{"formula": "free-standing (110) slab of tetragonal (P42/nmc) ZrO2 with 6 cation layers", "case": "hkl in the 3.6 × 3.6 × 5.2 Å cell setting, 2 HF/26 Å² adsorbed on each face", "xc": "r²SCAN+rVV10", "remark": "not checked against measurements", "mean cation–anion bond length in cation layer 1 (numbered from the surface, average of the two faces) [Å]": 2.179, "mean cation–anion bond length in cation layer 2 (numbered from the surface, average of the two faces) [Å]": 2.138, "mean cation–anion bond length in cation layer 3 (numbered from the surface, average of the two faces) [Å]": 2.159}
{"formula": "a free-standing (110) film of 3 cation layers cut from polar orthorhombic (Pmn21) HfO2", "case": "indexed on a 3.4 × 5.1 × 3.8 Å cell, bare", "xc": "r²SCAN+rVV10", "remark": "not checked against measurements", "mean cation–anion bond length in cation layer 1 (numbered from the surface, average of the two faces) [Å]": 2.114, "mean cation–anion bond length in cation layer 2 (numbered from the surface, average of the two faces) [Å]": 2.124}
{"formula": "a free-standing (110) film of 6 cation layers cut from tetragonal (P42/nmc) Hf0.5Zr0.5O2", "case": "indexed on a 3.6 × 3.6 × 5.2 Å cell, Hf and Zr in alternate planes, at +3% biaxial strain, bare, held to its symmetry", "xc": "r²SCAN+rVV10", "remark": "not checked against measurements; keeps its phase only while its symmetry is held", "mean cation–anion bond length in cation layer 1 (numbered from the surface, average of the two faces) [Å]": 2.103, "mean cation–anion bond length in cation layer 2 (numbered from the surface, average of the two faces) [Å]": 2.153, "mean cation–anion bond length in cation layer 3 (numbered from the surface, average of the two faces) [Å]": 2.145}
{"formula": "a free-standing (101) film of 7 cation layers cut from rutile (P42/mnm) GeO2", "case": "bare", "xc": "r²SCAN+rVV10", "remark": "not checked against measurements", "mean cation–anion bond length in cation layer 1 (numbered from the surface, average of the two faces) [Å]": 1.808, "mean cation–anion bond length in cation layer 2 (numbered from the surface, average of the two faces) [Å]": 1.884, "mean cation–anion bond length in cation layer 3 (numbered from the surface, average of the two faces) [Å]": 1.888, "mean cation–anion bond length in cation layer 4 (numbered from the surface, average of the two faces) [Å]": 1.887}
{"formula": "free-standing fluorite (Fm-3m) CeO2(100) slab with 6 cation layers", "case": "adsorbate density 1 H2O/29 Å² on each face", "xc": "r²SCAN+rVV10", "remark": "not checked against measurements", "mean cation–anion bond length in cation layer 1 (numbered from the surface, average of the two faces) [Å]": 2.297, "mean cation–anion bond length in cation layer 2 (numbered from the surface, average of the two faces) [Å]": 2.346, "mean cation–anion bond length in cation layer 3 (numbered from the surface, average of the two faces) [Å]": 2.349}
{"formula": "a free-standing (100) film of 6 cation layers cut from θ (C2/m) Al2O3", "case": "indexed on a 11.8 × 2.9 × 5.6 Å cell, 2×1 cell, with 3 HF taken up on each face per 33 Å² cell", "xc": "r²SCAN+rVV10", "remark": "not checked against measurements", "mean cation–anion bond length in cation layer 1 (numbered from the surface, average of the two faces) [Å]": 1.817, "mean cation–anion bond length in cation layer 2 (numbered from the surface, average of the two faces) [Å]": 1.851, "mean cation–anion bond length in cation layer 3 (numbered from the surface, average of the two faces) [Å]": 1.850}
{"formula": "(0001)-cut slab of B4 (wurtzite, P63mc) GaN with 5 cationic layers and vacuum on both sides", "case": "zero adsorbate coverage", "xc": "r²SCAN+rVV10", "remark": "not checked against measurements; it may have no barrier to the lower form; only metastable", "mean bond length in cation plane 1 from the P+ surface [Å]": 1.922, "mean bond length in cation plane 2 from the P+ surface [Å]": 1.940, "mean bond length in cation plane 3 from the P+ surface [Å]": 1.937, "mean bond length in cation plane 4 from the P+ surface [Å]": 1.930, "mean bond length in cation plane 5 from the P+ surface [Å]": 1.893}
{"formula": "12-cation-layer unsupported (110) slab of anatase TiO2 (space group I41/amd)", "case": "adsorbate density 1 H2O/25 Å² on each face", "xc": "r²SCAN+rVV10", "remark": "not checked against measurements", "mean cation–anion bond length in cation layer 1 (numbered from the surface, average of the two faces) [Å]": 1.873, "mean cation–anion bond length in cation layer 2 (numbered from the surface, average of the two faces) [Å]": 1.944, "mean cation–anion bond length in cation layer 3 (numbered from the surface, average of the two faces) [Å]": 1.942, "mean cation–anion bond length in cation layer 4 (numbered from the surface, average of the two faces) [Å]": 1.946, "mean cation–anion bond length in cation layer 5 (numbered from the surface, average of the two faces) [Å]": 1.944, "mean cation–anion bond length in cation layer 6 (numbered from the surface, average of the two faces) [Å]": 1.945}